| Formula | Space group | Theory | Result |
|---|---|---|---|
| triclinic PbFe7(SO4)8(OH)7·H2O | P1 | r2SCAN+U+rVV10 | theoretical band gap 1.73 eV |
| rhombohedral TlGaF6 | R-3 | an optimally tuned hybrid (PBE-based) | tuned share of exact exchange at short range 37.8 %; spread of the Wannier function that it's tuned on 0.58 Å² |
| monoclinic Pb3TiO5 | P2_1 | r2SCAN | net magnetic moment 0.00 μB/atom |
| rhombohedral CoNi (10-17) | R-3m | r2SCAN | work function 4.71 eV |
| Ti12Mo4N15 | P4/mmm | r2SCAN | volume 9.8 Å³/atom |
| triclinic TlLa15In15RhO48 | P1 | HSE06 | theoretical band gap with spin-orbit coupling 2.52 eV; density 7.32 g/cm³; energy above competing phases 8 meV/atom |
| orthorhombic BaAgScTe3 | Cmcm | r2SCAN | net magnetic moment 0.00 μB/atom |
| orthorhombic Al4BiSb3 (110) | Pmn2_1 | r2SCAN+rVV10 | surface energy 0.65 J/m2 |
| tetragonal Mo2RuB2 | P4/mbm | r2SCAN | net magnetic moment 0.26 μB/atom |
| rhombohedral MgThGe3O9 | R-3 | r2SCAN | net magnetic moment 0.00 μB/atom |
| CaNiGe2 | Cmcm | r2SCAN | shear modulus 43 GPa; Young's modulus 110 GPa |
| rhombohedral Ti13Sn8N7 | R-3m | r2SCAN | formation energy -1.09 eV/atom |
| cubic neodymium hafnate (Nd2Hf2O7) | Fd-3m | r2SCAN | electronic permittivity by r2SCAN 4.28 |
| K3VS4 | Pnma | r2SCAN+rVV10 | shear modulus 11 GPa; Young's modulus 28 GPa |
| trigonal BaLuHO2 | P3_221 | DD-r2SCANH with spin-orbit coupling | theoretical band gap 6.25 eV |
| Laves phase CsBi2 | - | r2SCAN+rVV10 | net magnetic moment 0.00 μB/atom |